r2SCAN run on Hf2ZnN [P63/mmc] finished: elastic shear modulus = 95 GPa, E-modulus = 236 GPa
the Boltzmann equation for a metal (on r2SCAN's electron-phonon coupling, with PBEsol's spin-orbit correction) run on Hg₂Ca [P6/mmm, No. 191] finished: electronic mean free path ℓ at T = 300 K from r²SCAN, with any spin–orbit coupling correction included = 6.7 nm, intrinsic (phonon-limited) resistivity ρe-ph at T = 300 K (r²SCAN plus SOC correction, if any) = 26.93 micro-ohm cm, 300 K resistivity of 8-nm-wide square nanowires from r2SCAN, corrected for spin-orbit interaction where applicable = 31.4 micro-ohm cm, Drude scattering time τ at 300 K = 7.67 fs, ratio of worst-direction to best-direction resistivity in r2SCAN, after any SOC correction = 1.50, r2SCAN electron-phonon resistivity at 300 K in the lowest-resistivity direction, including any SOC correction = 20.94 micro-ohm cm
r2SCAN+U run on MnCaO₃ [Pnma, No. 62] finished: max. atomic moment = 2.53 μ_B, magnetic polarization J = 0.00 T, energy of the lowest non-ferromagnetic order relative to the ferromagnetic state = -20 meV per magnetic atom; vs lab value: ordered moment 2.75 μB (orthorhombic perovskite, for Mn)
r2SCAN run on PdBaGe₂ [Pmmn, No. 59] finished: formation energy = -0.67 eV per atom